Calculated properties

MS-PBEl predicts that a GaIn₅Mg₄(100) slab (P-1) (10.2 Å film) (remark: doubtful: it includes the strain energy of another functional's geometry) has a surface energy γ of 0.60 J m-2. r2SCAN+rVV10 predicts that the (110) surface of VN (I41md) (5.6 Å film) has a surface energy γ of 3.68 J m-2. PBEsol gives the (110) surface of HfSnS3Se (Imm2) (5.2 Å film) a surface energy γ of 0.41 J m-2. HSE06 gives the (11-20) surface of Zr2PtPdGa2 (P-6m2) (11.2 Å film) (remark: doubtful: it includes the strain energy of another functional's geometry) a surface energy γ of 1.91 J m-2. PBEsol gives the (101) surface of IrNiSn4 (P4/mmm) (3.6 Å film) a surface energy γ of 0.87 J m-2. r2SCAN+rVV10 gives a Cu₂Sr₃Ge₃(001) slab (Cmcm) (7.9 Å film) (remark: doubtful: it includes the strain energy of another functional's geometry) a surface energy γ of 1.13 J m-2. HSE06 predicts that a CuNiZr₂(010) slab (P2₁/m) (4.1 Å film) (remark: doubtful: it includes the strain energy of another functional's geometry) has a surface energy γ of 1.79 J m-2. HSE06 predicts that a ZnAgMg₂Ba(100) slab (I4mm) (4.6 Å film) (remark: doubtful: it includes the strain energy of another functional's geometry) has a surface energy γ of 0.63 J m-2.